HSE06 hybrid DFT gives Rb2CrF5 (P4/mmm) (+3% biaxial strain in the (001) plane) a lattice constant a of 6.513 angstrom, a c-axis lattice parameter of 3.863 angstrom, a density of 3.222 g/cm3, a mean nearest-neighbour distance of 2.187 angstrom, a smallest first-neighbour distance of fluorine of 1.900 angstrom and a maximum first-shell bond length around fluorine of 1.932 angstrom.
HSE06 hybrid DFT gives Be2Cd2SeTe3 (Amm2) a lattice constant a of 4.147 angstrom, a b-axis length of 8.374 angstrom, a c-axis lattice parameter of 12.35 angstrom, a density of 5.455 g/cm3, a mean nearest-neighbour distance of 2.488 angstrom and an average distance between Be and its 4 nearest neighbours of 2.447 angstrom.